Within DFT (r2SCAN), CsKZn2P2 in P-3m1 is found to have a D<sub>calc</sub> of 3.851 g cm⁻³, an average nearest-neighbour interatomic distance of 2.771 Å, a unit-cell parameter a of 4.077 Å, a length of lattice vector c of 10.92 Å and a ⟨d⟩ from the K site to its 12 NNs of 3.461 Å.
Ti3AlC in Pm-3m (+1.2% biaxial strain in the (001) plane) was studied in DFT (r2SCAN), where its D<sub>calc</sub> equals 4.113 g cm⁻³, its average nearest-neighbour interatomic distance equals 2.264 Å, its shortest center-to-vertex distance in the C coordination polyhedron equals 2.073 Å, its largest C–ligand distance in the first coordination shell equals 2.109 Å and its strain perpendicular to the (001) plane equals -0.513 %.
AgYAl4 in Immm was studied in DFT-PBEsol, where its D<sub>calc</sub> equals 4.458 g cm⁻³, its average nearest-neighbour interatomic distance equals 2.761 Å, its unit-cell parameter a equals 4.341 Å, its unit-cell parameter b equals 6.287 Å, its length of lattice vector c equals 8.316 Å and its ⟨d⟩ from the Ag site to its 14 NNs equals 3.060 Å.
CaZn<sub>2</sub>In in P4/mmm, #123 was studied in DFT (r2SCAN), where its D<sub>calc</sub> equals 5.534 g cm⁻³, its average nearest-neighbour interatomic distance equals 3.075 Å, its unit-cell parameter a equals 4.555 Å, its length of lattice vector c equals 4.131 Å and its ⟨d⟩ from the Zn site to its 12 NNs equals 3.123 Å.
Ca<sub>6</sub>AgAuIn<sub>4</sub> in I4/mmm, #139 was studied in DFT (r2SCAN), where its D<sub>calc</sub> equals 5.171 g cm⁻³, its average nearest-neighbour interatomic distance equals 3.238 Å, its unit-cell parameter a equals 5.330 Å, its length of lattice vector c equals 22.71 Å, its average distance d<sub>avg</sub> from Ag to the 8 nearest atoms equals 3.192 Å and its average distance d<sub>avg</sub> from Au to the 8 nearest atoms equals 3.192 Å.
Within DFT (r2SCAN), CsAuC<sub>2</sub> in P4<sub>2</sub>/mmc, #131 is found to have a D<sub>calc</sub> of 4.930 g cm⁻³, an average nearest-neighbour interatomic distance of 1.979 Å, a unit-cell parameter a of 5.181 Å, a length of lattice vector c of 8.881 Å and a ⟨d⟩ from the Au site to its 2 NNs of 1.971 Å.
Hf<sub>2</sub>MnAu in P4/mmm, #123 was studied in DFT (r2SCAN), where its D<sub>calc</sub> equals 14.46 g cm⁻³, its average nearest-neighbour interatomic distance equals 2.785 Å, its unit-cell parameter a equals 3.219 Å and its ⟨d⟩ from the Mn site to its 8 NNs equals 2.734 Å.
Within r2SCAN+D3(BJ), arsenic dioxide in P2<sub>1</sub>, #4 is found to have a D<sub>calc</sub> of 4.000 g cm⁻³, an average nearest-neighbour interatomic distance of 1.686 Å, a unit-cell parameter a of 5.871 Å, a unit-cell parameter b of 8.874 Å, a length of lattice vector c of 7.246 Å and an interaxial angle β in the conventional cell of 109.8 °.